[r2SCAN+U] Sm2MnRhO6 [P21/c, monoclinic] (remark: 4f moments left out): largest atomic moment = 3.30 μB, magnetisation = 0.00 T, lead of parallel spins over the best other order = -8 meV per magnetic atom